Computed values

[MACE-MPA-0 (machine-learned potential)] Cu2SO in No. 69 (remark: doubtful: the cell and its end members may not have kept one structure): mixing enthalpy with respect to P42/mmc CuO and P42/mmc CuS = 71.50 meV atom⁻¹